Calculated properties

ordered Rb0.5Na1.5AgAs (space group Pm, #6) was studied in HSE06 hybrid DFT, where its calculated band gap equals 0.99 eV.
AlAuCu2 (space group I-4m2, #119) was studied in r2SCAN meta-GGA, where its volume equals 13.6 Å³/atom.
Within r2SCAN meta-GGA, C4H10CaN8O6 (space group P-1, #2) is found to have a r2SCAN gap without the coupling of 1.97 eV.
Within r2SCAN meta-GGA, NaAg2F4 (space group I41/amd) is found to have a field gradient Vzz (Na) of 1.75 ×10²¹ V/m², a field gradient's asymmetry (Na) of 0.00, a quadrupole coupling size (Na) of 4.40 MHz, a highest NQR line (Na) of 2.20 MHz, a field gradient Vzz (Ag) of 7.65 ×10²¹ V/m² and a field gradient's asymmetry (Ag) of 0.32.
Within r2SCAN+rVV10, CuPdTe3 (space group P21/m, #11) is found to have a states at the Fermi level per eV per atom of its element (Cu 3d) of 0.18, a states at the Fermi level per eV per atom of its element (Pd 4d) of 0.25, a states at the Fermi level per eV per atom of its element (Te 5s) of 0.025 and a states at the Fermi level per eV per atom of its element (Te 5p) of 0.46.
Within r2SCAN meta-GGA, V3WCr4 (space group P4/mmm) is found to have a volume of 12.9 Å³/atom.
Within r2SCAN meta-GGA, ordered Rb0.375K0.625H (space group R-3m, #166) is found to have a volume of 24.3 Å³/atom.
Within r2SCAN+rVV10, CrAsSe3 (space group Pnma) is found to have a mean spins with what they induce (Cr) of 3 μB.